DFT results

According to GGA-PBE, ordered Ba0.5Ca0.5Sb2 (Pm) (+1.6% biaxial strain in the (001) plane) has an a-axis length of 4.939 Å, a unit-cell parameter b of 4.443 Å, a c-axis lattice parameter of 9.361 Å, a theoretical density of 5.518 g/cm3, a mean nearest-neighbor separation of 3.127 Å and a shortest Ca–neighbor distance in the first coordination shell of 3.326 Å.